Calculated properties

HSE gives an As vacancy near the interface of pseudomorphic In0.5Ga0.5As on InP(001) (6.6 Å into the In0.5Ga0.5As from interface 1, at a site bonded to 2 Ga + 2 In) (remark: one site in one model; this method missed its lab check) an a_iso (69Ga, atom with the most spin, q = -2) of 862.4 MHz.